DFT results

With MS-B86bl, we obtain for tetragonal intermetallic MnCoPd2Ni8 (I4mm) (remark: doubtful: it includes the strain energy of another functional's geometry) an alloy formation enthalpy from the P4mm parent compounds CoPdNi4 and MnPdNi4 of -25.36 meV per atom.